crystal, space group, system, theory, result
SnSiO4, "C2, monoclinic", -, r2SCAN meta-GGA, mean atomic volume 17.7 Å3/atom
Hf3CN2, "P2/m, monoclinic", "N-site H (site 1 of 3), 1 in 8", DFT (PBEsol), density of states N(E) averaged over approximately E_F ± 0.4 eV 0.250 states/eV per atom
NiCdSn2, "P-3m1, trigonal", -, DFT (PBEsol), Debye temperature from elastic wave velocities 256.3 K
InGaP2 (11-20) surface, "P3m1, trigonal", 8.1 Å film, DFT (PBEsol), CBM depth below vacuum 3.83 eV